With PBEsol, we obtain for monoclinic WSiC2 (Cm, #8) (-0.8% (001) biaxial strain) a density of states within about 0.4 eV of the Fermi energy of 0.334 states/eV per atom, a strain energy of 2.629 meV/atom and a mean in-plane stress σ_∥ (positive = tensile) of -4.022 GPa.
With PBEsol, we obtain for rhombohedral Cd5S2SeTe2 (R3m, #160) a mean atomic volume of 29 A^3/atom.
Calculations on tetragonal K2MgF2Cl2 (I4/mmm, #139) with rVV10 yield a computed band gap E_g of 4.6 eV.
With PBEsol, we obtain for trigonal BaTlSiH (P3m1, #156) a minimum optical phonon frequency ω_min at the Γ point (imaginary modes negative) of 82.58 cm-1.
Calculations on cubic VAl3N (Pm-3m, #221) with PBE yield a spin polarization near the Fermi level of -88.24 % and a largest local spin magnetic moment μ_spin of 0.858 Bohr magnetons.
Calculations on orthorhombic AgAuO (Cmme, #67) (under uniaxial strain of +2.4% in the [100] direction) with PBE0@PBE yield a computed band gap E_g of 2.3 eV.
With rigid-ion Morse (force field), we obtain for orthorhombic SrCaTiSnO6 (Pmm2, #25) (remark: doubtful) a minimum optical phonon frequency ω_min at the Γ point (imaginary modes negative) of -128.7 cm-1.
Calculations on rhombohedral Pb2SnTiO6 (R3m, #160) with PBEsol yield a computed minimum direct band gap of 2.653 eV.
Calculations on berndtite (SnS2) (P-3m1, #164) (+0.8% (0001) biaxial strain) with PBEsol+D3 yield an electron effective mass m* of 0.35 m₀.
Calculations on γ-Si3N4 (Fd-3m) with PBE (remark: doubtful) yield a direction-averaged hole mass m_h (harmonic mean) of 0.775 m₀.
Calculations on BaPtCd (P-6m2) with PBE (remark: without LO-TO splitting) yield a highest-frequency Γ mode without LO–TO splitting of 142 cm-1.
Calculations on rhombohedral InGa3O6 (R3, #146) (+1.5% (0001) biaxial strain) with LDA yield an electron effective mass m* of 0.21 m₀.
With PBE, we obtain for cubic Al3Sn (Pm-3n, #223) (in the unit cell of Zr3Sn) (remark: without LO-TO splitting) a highest-frequency Γ mode without LO–TO splitting of 264 cm-1.
With PET-OMat-S (machine-learned potential), we obtain for orthorhombic Ga4PAs3 (Amm2, #38) (-1.5% (001) biaxial strain) a minimum optical phonon frequency ω_min at the Γ point (imaginary modes negative) of 50.68 cm-1.
With PBE, we obtain for tetragonal Hf3ZrO8 (P-42m, #111) a mean atomic volume of 11 A^3/atom.
With PBE, we obtain for tetragonal NaW7 (P-4m2, #115) (-3% (110) biaxial strain) a strain perpendicular to the (110) plane of 3.648 %.
Calculations on trigonal HgZnTe2 (P3m1, #156) (+1.5% [0001] uniaxial strain, lateral dimensions fixed) with Stillinger-Weber (force field) yield a minimum optical phonon frequency ω_min at the Γ point (imaginary modes negative) of 46.62 cm-1.
Calculations on HfTa2C3 (P-3m1) with LDA yield a density of states within about 0.2 eV of the Fermi energy of 0.274 states/eV per atom.
With PBEsol, we obtain for hexagonal KSrCO3F (P-6m2, #187) (under uniaxial strain of -0.75% in the [0001] direction) an average strain perpendicular to the loading direction of 0.108 %.
Calculations on cubic Au3Sn (Fm-3m, #225) with r²SCAN yield a density of states within about 0.2 eV of the Fermi energy of 0.199 states/eV per atom and an average v_F of 11.51 10⁵ m/s.
With SCAN, we obtain for Cu3Au-type PtNi3 a density of states within about 0.2 eV of the Fermi energy of 1.194 states/eV per atom, an average v_F of 2.871 10⁵ m/s, a spin polarization near the Fermi level of -73.52 % and a largest local spin magnetic moment μ_spin of 0.926 Bohr magnetons.
With r²SCAN, we obtain for orthorhombic In4PAs3 (Pmm2, #25) a length of lattice vector a of 4.283 Å, a unit cell dimension b of 8.569 Å, a unit-cell edge length c of 6.056 Å, a ρ_calc of 5.342 g/cm^3 and an average nearest-neighbor distance of 2.604 Å.
With r²SCAN, we obtain for orthorhombic Ag3Zn3Ge2 (Pmm2, #25) (+2.4% (001) biaxial strain) a length of lattice vector a of 4.713 Å, a unit cell dimension b of 5.928 Å, a unit-cell edge length c of 4.800 Å, a ρ_calc of 8.234 g/cm^3, an average nearest-neighbor distance of 2.762 Å and a shortest Zn nearest-neighbour distance of 2.741 Å.
With PBE, we obtain for LaYAl2O6 (R32) an electron effective mass m* of 1.26 m₀.
Calculations on alumotantite (AlTaO4) with PBEsol (remark: without LO-TO splitting) yield a highest-frequency Γ mode without LO–TO splitting of 855 cm-1.
With vdW-DF, we obtain for monoclinic HfZrTi2Si4 (Pm, #6) (+3% (010) biaxial strain) a mean atomic volume of 17 A^3/atom.
Calculations on AlB2-type VB2 (P6/mmm, #191) (-3% biaxial (0001) strain at constant perpendicular cell length) with MACE-MPA-0 (machine-learned potential) yield a strain energy of 40.78 meV/atom and a mean in-plane stress σ_∥ (positive = tensile) of -30.32 GPa.
With PET-OMat-S (machine-learned potential), we obtain for RhCo11 (Pmm2) a mean atomic volume of 11 A^3/atom.
Calculations on rhombohedral TiSiC2 (R3m, #160) (under uniaxial strain of +1.6% in the [11-20] direction) with HSE06+D3(BJ) yield a computed band gap E_g of 2.0 eV.
With PBEsol, we obtain for orthorhombic Mg2Hg3Te5 (Imm2, #44) a formation energy from the elements of -0.4 eV per atom.
Calculations on tetragonal TiNiSi2 (P4/mmm, #123) (under uniaxial strain of +1.6% in the [001] direction) with PET-MAD-S 1.6 (machine-learned potential) yield a mean atomic volume of 13 A^3/atom.
With PBEsol, we obtain for monoclinic CoPt4Pd3Si8 (Pm, #6) (+3.6% [100] uniaxial strain, lateral dimensions fixed) a density of states within about 0.4 eV of the Fermi energy of 0.263 states/eV per atom, a strain energy of 15.30 meV/atom and an axial stress under uniaxial loading (tensile positive) of 9.171 GPa.